First-principles data

According to r2SCAN, CoAl5 (space group I4/mcm) has an average interband ε₂ between 800 and 2500 nm of 34.
According to r2SCAN, GaIr2Sc2 (space group Immm) has an average interband ε₂ between 800 and 2500 nm of 29.
At the r2SCAN level, Y2PtCuGa4 (space group Amm2) shows an average interband ε₂ between 800 and 2500 nm of 29.
According to r2SCAN, Au5Ag6Pt (space group C2/m) has an average interband ε₂ between 800 and 2500 nm of 21.
According to r2SCAN, AlZnZrSc (space group P4mm) has an average interband ε₂ between 800 and 2500 nm of 30.
According to r2SCAN, Zn6Ga12Al (space group R-3) has an average interband ε₂ between 800 and 2500 nm of 109.
According to r2SCAN, Rh2Ti3 (space group P4/mmm) has an average interband ε₂ between 800 and 2500 nm of 43.
At the r2SCAN level, NdPdAs (space group P63/mmc) shows an average interband ε₂ between 800 and 2500 nm of 10.
At the r2SCAN level, BiPd6Ba2 (space group C2/m) shows an average interband ε₂ between 800 and 2500 nm of 25.
According to r2SCAN, InAu2AgSr (space group I-4m2) has an average interband ε₂ between 800 and 2500 nm of 37.
At the r2SCAN level, SnAuPdLa (space group P-3m1) shows an average interband ε₂ between 800 and 2500 nm of 25.
According to r2SCAN, Y3Si4 (space group Cmcm) has an average interband ε₂ between 800 and 2500 nm of 28.
According to r2SCAN, Pd4Ge3Si (space group Pm) has an average interband ε₂ between 800 and 2500 nm of 28.
According to r2SCAN, La2Pd4CuAs3 (space group P-4m2) has an average interband ε₂ between 800 and 2500 nm of 27.
At the r2SCAN level, Li2Pr2Ge3 (space group Cmcm) shows an average interband ε₂ between 800 and 2500 nm of 21.
According to r2SCAN, ZrZnIn (space group Cmmm) has an average interband ε₂ between 800 and 2500 nm of 33.
According to r2SCAN, GaHf2Sb3 (space group P-4m2) has an average interband ε₂ between 800 and 2500 nm of 21.
According to r2SCAN, Mg7Ag (space group I4/mmm) has an average interband ε₂ between 800 and 2500 nm of 47.
At the r2SCAN level, IrRhRuW (space group Pmmm) shows an average interband ε₂ between 800 and 2500 nm of 53.
At the r2SCAN level, Rb3Pa2H2O5 (space group I4/mmm) shows an average interband ε₂ between 800 and 2500 nm of 0.07.
At the r2SCAN level, WVC (space group P3m1) shows an average interband ε₂ between 800 and 2500 nm of 30.
According to r2SCAN, CuMgSrSi2 (space group I-4m2) has an average interband ε₂ between 800 and 2500 nm of 8.8.
At the r2SCAN level, MnSc2Si (space group Amm2) shows an average interband ε₂ between 800 and 2500 nm of 24.
According to r2SCAN, Sn2Pd5 (space group Ibam) has an average interband ε₂ between 800 and 2500 nm of 33.